Task: estimate the r²SCAN result for Hf4CN2 (I-4m2) (-2.25% uniaxial strain along [110]).
Answer: density of electronic states g(E) within roughly 0.2 eV on either side of the Fermi level 0.506 states/eV per atom, energy difference ΔE with respect to the unstrained lattice 5.554 meV per atom and σ_uniaxial (tensile > 0) -6.114 GPa

Task: estimate the r²SCAN result for the hafnium tin oxide HfSnO₄ (Cmmm, no. 65) (biaxial ε_∥ = +1%, (001) plane).
Answer: ⟨ε_∞⟩ 4.258

Q: What does HSE give for the manganese selenide MnSe (Fm-3m, no. 225) (remark: not the ground state)?
A: The net spin moment is 2.49 μB/atom.

Task: estimate the AM05 result for fluorite-type SnO₂ (Fm-3m, no. 225) (remark: doubtful: the gap is so narrow that the bands may be crossed or inverted).
Answer: computed direct band gap 1.533 eV
Experiment gives SnO2 (tetragonal, P42/mnm) a band gap of 3.54 eV (300 K).